Simulation summary

compound, space group, functional, "n (E ∥ a, λ = 589 nm)", "n (E ∥ b, λ = 589 nm)", refractive index at 589 nm for light polarized along c
SrErCuTe3, Cmcm, r2SCAN+rVV10 shifted to the HSE06 gap, 3.26, 3.27, 3.29